Compound & Symmetry & Case & Method & Remark & Result \\
\hline
AlN(10$\bar{1}$0) fully terminated with OH on the top Al atoms and H on the top N atoms, one per atom & - & recoil ejection of Al(OH) from the surface, 15.55 eV center-of-mass recoil of Al(OH) along the outward normal, with its Al atom 2.16 Å below the highest atom and 3 Al-N bonds to the substrate, cell area 0.93 nm², T = 0 K, one trajectory & r²SCAN molecular dynamics & - & potential energy gain after 6.57 fs 1.60 eV; potential energy gain after 13.5 fs 4.34 eV; potential energy gain after 21.32 fs 7.20 eV; potential energy gain after 31.78 fs 9.50 eV; potential energy gain after 43.78 fs 10.68 eV; potential energy gain after 58.78 fs 11.63 eV \\
cubic Y2O3 & Ia-3 & Al on Y's site, on the Y site with 6 O neighbours at a mean 2.28 Å, net spin 0 μB at charge 0 and 1 μB at charge -1 & HISS + one-dimensional multiphonon theory with HSE06 coupling & such values missed their lab check badly, and real capture can be far faster & direct multiphonon electron capture cross-section at room temperature, charge state 0 6.8e-16 cm² \\